Calculated properties

Task: estimate the r²SCAN result for PtAu2Zn8 (C2/m).
Answer: enthalpy of formation -0.2 eV per atom

Q: What does r²SCAN give for CaFe2PN (Cmcm)?
A: The number of 3d electrons per iron atom in filled states is 6.7, the normalized first moment of the occupied Fe 3d projected density of states about EF is -3.05 eV, the number of 3p electrons per phosphorus atom in filled states is 4.2, the normalized first moment of the occupied P 3p projected density of states about EF is -4.47 eV, the number of 2p electrons per nitrogen atom in filled states is 4.5 and the normalized first moment of the occupied N 2p projected density of states about EF is -3.88 eV.